Calculated properties

| Compound | Space group | Case | Method | Remark | Result |
|---|---|---|---|---|---|
| Al0.67Sc0.33N, layered hexagonal, buckling suppressed by constraint, cation-site dopants Mg (4.17%) and Ti (4.17%) | - | stress-free, one quasi-random Al28Sc16Ti2Mg2N48 cell | r²SCAN+rVV10 | - | average QTAIM atomic charge of Al 2.51 e; average QTAIM atomic charge of Sc 1.88 e; average QTAIM atomic charge of Ti 2.07 e; average QTAIM atomic charge of Mg 1.70 e; average QTAIM atomic charge of N -2.25 e |
| a-GaZnO (Ga:Zn = 1:1) | - | O atom (bonded to 2 Ga and 1 Zn; 3.68 Å from the defect) at an O vacancy (charge 0; the missing O was bonded to 2 Ga and 1 Zn; nearest metals Ga at 1.7 Å, Zn at 1.9 Å, Ga at 2.9 Å, Ga at 3.0 Å and Ga at 3.6 Å) | HSE06 on r²SCAN geometries | such values missed their lab check; a learned potential made the glass; includes a lasting rearrangement of the glass | ¹⁷O quadrupolar coupling constant C_Q 6.02 MHz |
| amorphous In-Ga oxide (In:Ga = 1:2) | - | O atom (bonded to 2 In and 1 Ga; 3.79 Å from the defect) at an O vacancy holding one H (charge -1; as H on metal; the missing O was bonded to 2 In and 2 Ga; nearest metals In at 1.8 Å, Ga at 2.0 Å, In at 2.1 Å, Ga at 2.5 Å and Ga at 3.7 Å) | r2SCAN meta-GGA | not checked against measurements; a learned potential made the glass; metals trap two of the electrons, and in HSE06 such forms are almost never as stable as charge +1; without the cell's charged background, about 0.2 eV higher per unit of positive charge; with the core hole its sign may differ | initial-state contribution to the O 1s binding energy shift from the average over O atoms in the defect-free film -0.52 eV; change in the atom's initial-state O 1s binding energy on introducing the defect -0.19 eV |
| silicon-rich hydrogenated amorphous silicon nitride (SiN:H) with 13% H (modelled as Si52N56H16) | - | reaction Si-N + HCl → Si-Cl + H-N of one molecule with one Si-N bond, at one 1.73 Å bond picked as typical, with the attacked Si bonded to 1 H, 2 N and 1 Si, and the leaving N to 3 Si at angles of 108° and 127° to the bond | r²SCAN+rVV10 | the glass is a bond-switching model; the highest of 2 saddles; rough, as the saddle's unstable mode wasn't resolved; the attacked bond doesn't fully break; a higher saddle may lie on the way | zero-point correction to ETS, with the free gas and the empty glass as reference 0.13 eV |
| ZrSiO4 (zirconium silicate) | I4_1/amd, No. 141 | hydrogen in an interstitial position neighboring yttrium substituting for zirconium (H_i–Y_Zr), in its lowest form at each charge | HSE06 hybrid DFT | not checked against measurements | lowest eigenvalue of the elastic dipole tensor in charge state 0 (positive for lattice expansion) 10.7 eV; second-largest principal component of the elastic dipole tensor for charge state 0 (positive if the defect expands the lattice) 12.9 eV; P1 in the 0 charge state (elastic dipole principal values ordered P1 ≥ P2 ≥ P3, positive for dilatation of the crystal) 17.4 eV |
| HfZrO4 (HZO) | Pc, No. 7 | strontium substituting for hafnium neighboring fluorine substituting for oxygen (Sr_Hf–F_O), an ordered alloy, in its lowest form at each charge | HSE06 hybrid DFT | unreliable, as a carrier is only weakly bound; not checked against measurements | ε(-1/-3) − E_VBM at ΔV/V = -1.5% (hydrostatic) 5.489 eV; ε(-1/-3) − E_VBM at ΔV/V = +1.5% (hydrostatic) 5.435 eV; Fermi level above EV at which the stable charge state changes between -1 and -3, with -2% biaxial strain in the (001) plane 5.373 eV; Fermi level above EV at which the stable charge state changes between -1 and -3, with +2% biaxial strain in the (001) plane 5.518 eV; (-1/-3) charge transition level above the VBM at -1% strain under uniaxial stress along [100] 5.436 eV; (-1/-3) charge transition level above the VBM at +1% strain under uniaxial stress along [100] 5.486 eV |
| reactant complex (RC) of the protolysis Ta(NH2)3I2(g) + NH3(g) → Ta(NH2)4I(g) + HI(g) | - | singlet | ωB97X-D3(BJ) | - | Ta-I internuclear distance for the bond broken in going from reactants to products 2.79 Å; MBO(Ta–I) for the bond broken during the reaction 0.88; H-N internuclear distance for the bond broken in going from reactants to products 1.02 Å; MBO(H–N) for the bond broken during the reaction 0.96; tantalum–nitrogen distance for the bond that the reaction forms 2.36 Å; Mayer bond order of the new Ta–N bond made by the reaction 0.41 |
| InGaZnO4 (amorphous, surface OH: 6.9 nm⁻²) | - | band of the twist of CH2 bonded to C and O (3 modes per cell) at the reacting site after the step O-H* + Si(OEt)4 → O-Si(OEt)3* + EtOH, 1.2 nm² cell | DFT (PBEsol) | not checked against measurements; one small patch, and a learned potential made the glass; the product may have lower forms | IR intensity per cell with the field normal to the surface 0.8 km/mol |
| unsupported (001) nanosheet comprising 6 cationic layers of m-Hf0.5Zr0.5O2 (P21/c) | - | Hf and Zr in alternate planes, 2×1 cell, bare, doped with 1 La for Hf and 1 F for O per 53 Å² cell, dopants in the outermost cation layer at the face with the lower vacuum level before doping | one-shot HSE06 on r²SCAN+rVV10 orbitals and geometries | not checked against measurements | La doping energy relative to hexagonal La2O3 and HF as reactants and monoclinic HfO2 and H2O as products -2.757 eV per La |
| Pt diffusion in bulk hcp Ru | - | - | DFT (PBEsol) | the same calculation in r2SCAN missed its lab check | diffusion activation energy Q, including any defect formation 5.34 eV |
| Si2Cl6* → SiCl2SiCl3* + Cl* on Co/Si-terminated CoSi(100) with 1.3 iPr-amd per nm² | - | 1.56 nm² cell, iPr-amd: N,N'-diisopropylacetamidinate | harmonic transition-state theory on RPBE//rev-vdW-DF2 | may be too fast, as any rise to the separated fragments isn't counted; the reactant is unbound in this method, so this means little | decadic logarithm of the forward rate coefficient in s⁻¹ at 200 °C 11.9; decadic logarithm of the forward rate coefficient in s⁻¹ at 300 °C 12.0; decadic logarithm of the forward rate coefficient in s⁻¹ at 400 °C 12.1 |
| the reaction SiH4* + Cl* → SiH3* + HCl* on Si-terminated tetragonal WSi2(112) precovered with 8.0 Cl per nm² | - | 1.24 nm² cell | RPBE//rev-vdW-DF2 | the surface itself rearranges; the layer rearranges into a lower form than its reference; the layer has a lower arrangement that the search missed; the barrier may be too high, as the path starts above the reactants' lowest state; the layer rearranges into a higher form than its reference, and a lower one may exist; may include a further rebuilding of the surface | Ea relative to separately adsorbed reactants 2.77 eV |